low-density amorphous InGaZnO4 (5.24 g/cm³), O atom (bonded to 1 In and 2 Ga; 3.83 Å from the defect) at interstitial H (charge -1; as H on metal; nearest metals In at 1.8 Å, In at 2.9 Å, Zn at 3.3 Å, In at 3.4 Å and Zn at 3.5 Å) by LAK on r2SCAN geometries (remark: such values missed their lab check; a learned potential made the glass; usually not the lowest form at this charge) → nuclear quadrupole coupling constant C_Q of ¹⁷O 4.30 MHz